DFT results

Task: estimate the r2SCAN+rVV10 result for a gain peak (mostly the Ge-H stretch of GeH bonded to Ge and two Si) in the infrared difference spectrum (after less before, reacting groups only, field normal to the surface, 20 cm-1 line width) of the step SiH4(g) → SiH3* + H* (at two bonded surface atoms (bare Ge and bare Ge)) on Si(110) surface with all other sites capped by H (simulation cell of 1.3 nm²) (remark: the product may have lower forms).
Answer: harmonic vibrational frequency 2060 cm-1

Task: estimate the DFT (PBEsol) result for the band of the bend of OH bonded to two Al (the higher in wavenumber of 2 such; 2 modes per cell) at the reacting site after the step O-H* + HfCl4 → O-HfCl3* + HCl on hydroxylated α-Al2O3(0001), with 15.3 bridging OH per nm² (1.4 nm² cell) (remark: such values missed their lab check in r2SCAN+rVV10; the product may have lower forms).
Answer: intensity-weighted band centre (harmonic) 917 cm-1

Task: estimate the PBEsol at r2SCAN's lattice result for the Al-Si pair ($\mathrm{Al_{Si}}$–$\mathrm{Si_{N}}$) in β-Si$_3$N$_4$ (charge +2, C1 symmetry, local vibrational mode: the 3rd highest of 3, mostly of atoms other than the defect's Al, in a phonon gap) (remark: its lab check passed, but had no case like this; may lie within the host's longitudinal optical band).
Answer: harmonic frequency 773 cm-1

Task: estimate the rev-vdW-DF2 result for the band of the O-H stretch of hydrogen-bonded OH bonded to Si (one mode per cell) at the reacting site after the step O-H* + InMe3 → O-InMe2* + CH4 on hydroxylated (101) face of α-cristobalite SiO$_2$ with 4.9 OH nm⁻² present as single silanols (simulation cell of 1.6 nm²) (remark: such values missed their lab check in r2SCAN+rVV10; the product may have lower forms).
Answer: harmonic vibrational frequency 3305 cm-1